First-principles data

Se-doped InAs (F-43m, 6.25% of As sites substituted, 1.1×10²¹ cm⁻³), non-SOC calculation, ordered array of charge-neutral dopants, undoped r2SCAN+rVV10 cell parameters | TASK on r²SCAN geometries (remark: not checked against measurements; the sampled k-points may miss some valleys) | Fermi level above the conduction band edge (undoped host with as many electrons in jellium) 1.399 eV
Au (Fm3̄m), Ni solute–vacancy exchange jump into a neighboring Au site, jump distance 2.92 Å, fractional displacement (0, 0.5, 0.5) | PBEsol (remark: not checked against measurements; sensitive to the k-points; not relaxed in its magnetic state) | energy barrier 0.86 eV
gaseous CH2FCF3, name: 1,1,1,2-tetrafluoroethane | ωB97X-D3(BJ) | zero-point energy 1.246 eV | lowest harmonic wavenumber 116 cm-1 | highest harmonic wavenumber 3162 cm-1
bare Mo(110), O atom (in MoO2; bonded to Mo, and to 3 Mo of the surface) of the adsorbed product of the step MoO2Cl* → MoO2* + Cl* (earlier: MoO2Cl2 dissociates at its bond to Cl), coverage 0.89 per nm² | r²SCAN on r²SCAN+rVV10 geometries (remark: the product may have lower forms) | Bader charge of O (ground state) -1.16 e | Bader charge of O (with the core hole, counting its charge) -0.79 e | adsorbate's gain of Bader electrons with the core hole (which overstates the charge transfer) 0.74
amorphous Si3N4 with 4.3 NH2 and 4.3 NH per nm², etch step (*N)3Si(NH2) + HF(g) → (*N)3SiF + NH3(g) (HF replacing NH2), at the Si that starts bonded to N at 1.73, N at 1.73, N at 1.79 and N at 1.79 Å, whose 1.73 Å bond breaks, 1.16 nm² cell | rev-vdW-DF2//r²SCAN+rVV10 (remark: r2SCAN+rVV10 missed its lab check on barriers; its edge-sharing tetrahedra may be unusually reactive; one patch of a glass that a learned potential made; one site of one small amorphous model; the surface is metastable, as it has a lower form) | activation barrier (from the adsorbed state) 1.03 eV | transition-state energy (relative to the separated reactants) 0.05 eV | reverse barrier (from the adsorbed products) 1.52 eV
Cu₂O(100) with a bridging OH density of 5.6 nm⁻², as a model of the native oxide on Cu, RuO4 adsorbed, supercell area of 1.43 nm² | optB88-vdW//r²SCAN+rVV10 (remark: not checked against measurements; an electron probably moves on adsorption; its electronic state is in doubt) | molecular adsorption energy (negative if bound) -1.66 eV
a single Rh adatom at an A step (with a square microfacet), with Mg in every second site of its edge, of Rh(111) | transition-state theory on r²SCAN+rVV10 with PBEsol's prefactor (remark: this method missed its lab check on barriers; the adatom is metastable, as it's lower once it enters or rearranges the surface; the slab's magnetism may be an artefact; the added element's arrangement is assumed) | rate per path of hopping along the step's foot (25 °C) 0.046 s⁻¹ | rate per path of hopping along the step's foot (100 °C) 29 s⁻¹ | rate per path of hopping along the step's foot (250 °C) 45000 s⁻¹ | rate per path of hopping along the step's foot (400 °C) 2.7e+06 s⁻¹
ZnO, Niᵢ center, Δμi = 0 for all elements, relative to the elemental phases | r²SCAN with HSE06 band edges (remark: a lower state may be missing; not checked against measurements) | formation energy with Fermi level in mid gap 1.34 eV | most stable charge with Fermi level in mid gap 2 e
amorphous In-Ga-Zn oxide (In:Ga:Zn = 3:1:1), O atom (neighbours Ga at 1.82 Å (which has 4 O), Zn at 1.94 Å (4 O), In at 2.13 Å (5 O); 2.5 Å from the defect) at interstitial H (charge -1; as H on metal; nearest metals Zn at 1.7 Å, In at 1.9 Å, Zn at 2.5 Å, Ga at 3.0 Å and In at 3.1 Å) | HSE06 on r²SCAN geometries (remark: such values missed their lab check; a learned potential made the glass; usually not the lowest form at this charge) | quadrupole coupling C_Q of ¹⁷O 5.06 MHz | field-gradient asymmetry η 0.16
single gas-phase pair of neutral Rb and Cd atoms, vs. Ecm, classical scattering on the repulsive part of V(r), lowest state found | scalar-relativistic r²SCAN (remark: not checked against measurements) | momentum-transfer cross section (at 100 eV) 5.02 Å² | momentum-transfer cross section (at 300 eV) 3.13 Å² | momentum-transfer cross section (at 1000 eV) 1.77 Å² | momentum-transfer cross section (at 3000 eV) 0.924 Å²
reaction Ru(PhEt)(chd)* → Ru(cyclo[C(CHCH3)CHCHCHCHCH])(chd)* + H* on Ru(0001) precovered with 1.3 PhEt per nm², 1.59 nm² cell, PhEt: ethylbenzene, chd: 1,3-cyclohexadiene | harmonic transition-state theory on optB88-vdW//rev-vdW-DF2 (remark: the same calculation in rev-vdW-DF2 missed its lab check on clean surfaces' barriers; may be too fast, as any rise to the separated fragments isn't counted) | log10 of the forward rate constant in s⁻¹ (200 °C) 9.0 | log10 of the forward rate constant in s⁻¹ (300 °C) 9.8 | log10 of the forward rate constant in s⁻¹ (400 °C) 10.3
single gas-phase pair of neutral S and La atoms, vs. Ecm, classical scattering on the repulsive part of V(r), lowest state found | scalar-relativistic ωB97M-V (remark: not checked against measurements) | momentum-transfer cross section (at 100 eV) 4.64 Å² | momentum-transfer cross section (at 300 eV) 2.77 Å² | momentum-transfer cross section (at 1000 eV) 1.36 Å² | momentum-transfer cross section (at 3000 eV) 0.657 Å²
O⁻ production by DEA to gas-phase HNO with NH as the neutral fragment | r²SCAN-D4//ωB97X-D3(BJ) (remark: not checked against measurements) | thermochemical threshold energy at 0 K 3.43 eV
amorphous In-Ga-Zn oxide (In:Ga:Zn = 2:3:1), O atom (neighbours Ga at 1.95 Å (which has 5 O), Zn at 1.99 Å (4 O), In at 2.13 Å (6 O); 3.48 Å from the defect) at an O vacancy (charge 0; the missing O was bonded to 1 In and 2 Ga; nearest metals In at 1.4 Å, Ga at 2.0 Å, Ga at 2.5 Å, Zn at 3.5 Å and Ga at 3.5 Å) | LAK on r²SCAN geometries (remark: such values missed their lab check; a learned potential made the glass) | quadrupole coupling C_Q of ¹⁷O -2.80 MHz | field-gradient asymmetry η 0.30
M-phase (P21/c) ZrO₂ (111) film with 2 layers of metal ions and vacuum on both sides, relaxed in-plane lattice parameters, as-cut surface areas, clean surfaces | HSE06 on r²SCAN+rVV10 geometries (remark: not checked against measurements; the film left that phase as it relaxed, and what it became depends on the search; the k-mesh can miss a band edge) | ionisation energy (mean of both faces) 8.47 eV | electron affinity (mean of both faces) 2.77 eV | calculated band gap (counting any surface states) 5.70 eV
interstitial N at the coincidence interface of Al-terminated θ-CuAl2(001) with two sheets of graphene, one solute atom per 1.08 nm², matched at 3:20 surface cells, rotated by 15°, graphene strained by 3.5% and -0.4% | r²SCAN+rVV10 (remark: not checked against measurements; an idealized interface, with no sites tried inside the graphene; may not be fully relaxed) | free-surface segregation energy from an interstitial site in bulk CuAl2 (negative if bound) (solute on the CuAl2 fracture surface) -0.05 eV